Computed values

## an isolated pair of neutral Hf and Pb atoms, lowest electronic state found, spin-unrestricted
scalar-relativistic ωB97M-V results
remark: unlike r2SCAN's
net unpaired electron count at an internuclear distance of 1.2 Å: 2
net unpaired electron count at an internuclear distance of 1.5 Å: 0.00

## a (110) superlattice of rutile TiO2 and SnO2, 1 and 3 cation planes in turn, stress-free, space group Pm, the ideal rutile cell's axes a ≤ b
LDA results
remark: not checked against measurements; undoped rutile TiO2 comes out much too soft
average Ti polar off-centering along a: 0.137 Å
average b-axis polar displacement of titanium atoms: 0.137 Å
average polar shift of Ti in the c direction: 0.073 Å
formal-charge ionic polarization: 9.7 μC/cm2

## elementary step SiH3SiH2SiH2* → SiH3SiH2* + SiH2* on Ni-terminated δ-phase Ni2Si(100) (b < a < c setting)
harmonic transition-state theory on RPBE//rev-vdW-DF2 results
remark: an adsorbate has partly split; only an estimate, as no saddle converged
log10(k1/s⁻¹), forward step, T = 200 °C: 5.5
log10(k1/s⁻¹), forward step, T = 300 °C: 6.9
log10(k1/s⁻¹), forward step, T = 400 °C: 7.9

## V_O in amorphous In-Ga-Zn-O (In:Ga:Zn = 3:1:1 at. ratio), 168-atom sample no. 4
HSE06 results
remark: a learned potential made the glass; not checked against measurements; the RPA puts such levels lower in energy
EC − ε(+2/0) with each charge state at its lowest-energy site: -0.30 eV

## low-density amorphous InGaZnO4 (5.24 g/cm³), O atom (bonded to 2 In and 1 Ga at 1.82 to 2.44 Å), defect-free, quenched sample 4
LAK on r2SCAN geometries results
remark: such values missed their lab check; a learned potential made the glass
nuclear quadrupole coupling constant C_Q of ¹⁷O: 5.53 MHz

## gas-phase ion-pair formation e⁻ + Rh(iPr-amd)(CO)2 → Rh(iPr-amd)(CO)⁻ + CO⁺ + e⁻, iPr-amd: N,N'-diisopropylacetamidinato
ωB97M-V//ωB97X-D3(BJ) results
remark: not checked against measurements
0 K thermochemical limit for the reaction: 15.12 eV

## GeBr2I + I⁻ channel of DEA to gaseous GeBr2I2
ωB97M-V//ωB97X-D3(BJ) results
remark: not checked against measurements
0 K thermochemical limit for the reaction: -0.66 eV

## loss of NH2 from ZrCl(NH2)2 to give ZrCl(NH2) in the gas phase
r2SCAN-D4//ωB97X-D3(BJ) results
remark: not checked against measurements; a ground state's spin is unsure
BDE at 0 K: 4.41 eV

## hexagonal GaN, pair made of substitutional Sn on the Ga site and a missing Ga atom, net spin 2 μB at charge 0 and 1 μB at charge -1
r²SCAN results
remark: this method missed its lab check
(-1/0) level relative to the valence band maximum: 1.02 eV
(-1/0) level's depth below the conduction band minimum: 1.34 eV

## rutile TiO2 with 1 Ti replaced by Si in a supercell of 8 formula units, (101) film clamped to the lattice of IrO2, space group P-1
HSE06 on r2SCAN+rVV10 geometries results
remark: not checked against measurements
calculated band-gap energy: 3.4 eV

## tetragonal (P42/nmc) HfO2 with La on 3.12% of the cation sites and F on 1.56% of the anion sites, stress-free, one quasi-random Hf31LaO63F cell
LDA results
remark: not checked against measurements
calculated band-gap energy (counting any defect levels): 4.4 eV

## step in which adsorbed C2H5 and adsorbed O react to give adsorbed C2H4 and adsorbed OH on Pt(111)
rev-vdW-DF2 results
C-H bond length in the transition state (breaking bond): 1.33 Å
forming H-O bond distance at the TS: 1.47 Å
TS imaginary mode frequency with a frozen slab (absolute value): 1115 1/cm
net Bader charge of the adsorbate at the transition state: -0.49 e
ZPE correction to the forward barrier: -0.14 eV

## amorphous multicomponent oxide with In, Ga and Zn cations in a mole ratio of 5:1:6, O atom (bonded to 3 In and 1 Zn; to 3 In without the defect; 3.92 Å from the defect) at interstitial H (charge -1; as a hydroxyl; nearest metals Zn at 2.4 Å, Zn at 2.5 Å, In at 2.7 Å, Zn at 2.9 Å and Zn at 3.3 Å)
HSE06 on r2SCAN geometries results
remark: such values missed their lab check; a learned potential made the glass; it may ionize in a larger cell; metals trap two of the electrons, and in HSE06 such forms are almost never as stable as charge +1
nuclear quadrupole coupling constant C_Q of ¹⁷O: 2.33 MHz

## clean (111) surface of copper, reaction [C6H13S]* + Ru(tmm)(CO)3 → [C6H13S]Ru(tmm)(CO)2* + CO (Ru(tmm)(CO)3 = tricarbonyl(trimethylenemethane)ruthenium) at a full inhibitor layer of hexanethiol (bound by HexSH → C6H13S* + ½ H2; 6.1 per nm²), less one molecule per cell,, 1.48 nm² cell
rev-vdW-DF2//r2SCAN+rVV10 results
remark: not checked against measurements; a structure isn't fully relaxed; from a constrained structure, not a true saddle
transition-state energy referenced to the reactants at infinite separation: 3.14 eV
Ea from the adsorbed state: 3.63 eV

## amorphous multicomponent oxide with In, Ga and Zn cations in a mole ratio of 1:1:4, O atom (neighbours Zn at 1.91 Å (which has 4 O), Zn at 1.96 Å (4 O), Zn at 2.00 Å (4 O), Zn at 2.11 Å (4 O); 3.46 Å from the defect) at an O vacancy holding one H (charge +1; as H on metal; the missing O was bonded to 4 Zn; nearest metals Zn at 2.1 Å, Zn at 2.3 Å, Zn at 2.4 Å, Zn at 2.6 Å and Zn at 3.3 Å)
r2SCAN ΔSCF results
remark: not checked against measurements; a learned potential made the glass; includes a lasting rearrangement of the glass; without the cell's charged background, about 0.2 eV higher per unit of positive charge
O 1s BE shift vs. mean O BE of the defect-free film: 0.05 eV

## gas-phase dissociative electron attachment e⁻ + PO(OMe) → P(OMe)⁻ + O
ωB97M-V//ωB97X-D3(BJ) results
remark: not checked against measurements
0 K thermochemical limit for the reaction: 6.54 eV

## clean (110) surface of tungsten, diethyl sulfide adsorbed, 1.13 nm² cell, gas at 10 Pa
transition-state theory on rev-vdW-DF2//r2SCAN+rVV10 results
remark: this method missed its lab check on desorption
log10 of the fractional coverage of physisorbed or chemisorbed intact molecules in equilibrium with the gas at 250 °C, not counting reactions: 0.0

## bromine adatom on the (321) surface of molybdenum
rev-vdW-DF2 results
remark: this method missed its lab check
ΔE_ads (negative for stable adsorption): -4.24 eV
E_form using HBr gas and H2 gas as references: -2.56 eV

## beta-Si3N4 (P63/m), Si on N's site, charge 0, spin 1/2, on the N site with 3 Si at a mean 1.73 Å, about C3h symmetry, nucleus: N with 3 Si at 1.73 Å, 5.78 Å from the atom with the most spin, mean of 2 alike
r2SCAN on HSE06 geometries results
remark: this charge is never the stable one
¹⁴N NQCC: -2.28 MHz
net unpaired spin inside the atomic Voronoi polyhedron: 0.005 electrons

## a-AlF3, reaction Al* + 3 F* + 2 Al(CH3)3(g) → Al vacancy + 3 AlF(CH3)2(g) at a top Al atom (originally bonded to 5 F), 1.39 nm² cell
HSE06-D3(BJ)//r2SCAN+rVV10 results
remark: r2SCAN+rVV10 missed its lab check on which materials etch; one site of one small amorphous model
overall energy of reaction per atom etched: 3.39 eV

## monoclinic HfO2 (#14), pair made of substitutional La on the Hf site and a missing O atom, charge +1, on the O site with 3 Hf at 2.04 to 2.14 Å, atom: O with 2 Hf at 1.99 to 2.09 Å and 1 La at 2.21 Å, 2.2 Å from the defect
PBEsol ΔSCF on r2SCAN geometries results
remark: such values missed their lab check
O 1s binding energy shift with respect to the corresponding site in the pristine bulk: -0.17 eV
O 1s XPS chemical shift vs. the mean of all oxygen sites in the defect-free crystal: -0.40 eV

## Ni5Al3 (#65), missing Al atom, the 2b Al site, with the a axis shorter than b
LAK + defect scattering theory results
remark: not checked against measurements
average residual resistivity per at.% over crystal directions, dilute limit: 13.3 μΩ cm per at.%

## wurtzite AlN (P63mc), N on Al's site, charge +3, spin 1/2, about Cs symmetry, nucleus: Al with 4 N at 1.87 to 1.91 Å, 1.91 Å from the atom with the most spin
PBEsol on HSE06 geometries results
remark: the isotropic part lacks core polarization
isotropic ²⁷Al HFCC: -22.2 MHz
²⁷Al anisotropic hyperfine constant b (A∥ = a + 2b): 1.27 MHz

## gas-phase dissociation GeCl3(OtBu)⁺ → GeCl2(OtBu) + Cl⁺
ωB97M-V//ωB97X-D3(BJ) results
remark: not checked against measurements; the ion is at best metastable
dissociation energy D_0: 7.17 eV